Calculated properties

bare TiN(100) vs. a-SiO2, σ(OH) = 4.1 nm⁻², initial uptake of bis(cyclopentadienyl)ruthenium after the inhibitor butanal (100 Pa; a layer with a one-molecule gap in each cell wherever it stays), precursor at 10 Pa by transition-state theory on optB88-vdW//r2SCAN+rVV10 (no better than guessing on published processes) (remark: r2SCAN+rVV10 missed its lab check on sticking probabilities; first steps on ideal surfaces, not a film's selectivity; one patch of a glass that a learned potential made; the limits are for a further step that takes 1 s or no time; the slab has a lower form; this approach missed its lab check on selectivity; uptake on TiN(100) is rough) -> lower bound of log10 of the TiN(100)-to-SiO2 uptake-rate ratio at 150 °C -21.5, lower bound of log10 of the TiN(100)-to-SiO2 uptake-rate ratio at 250 °C -18.3, lower bound of log10 of the TiN(100)-to-SiO2 uptake-rate ratio at 350 °C -17.4, upper limit of log10 of the uptake rate on TiN(100) over that on SiO2 at 150 °C -19.4, upper limit of log10 of the uptake rate on TiN(100) over that on SiO2 at 250 °C -16.5, upper limit of log10 of the uptake rate on TiN(100) over that on SiO2 at 350 °C -14.5